{"compound": "CHCCHC* dissociation to CCHCC* + H* at the (10-15) surface of ruthenium", "method": "RPBE//rev-vdW-DF2", "activation energy from the adsorbed reactant [eV]": 0.80}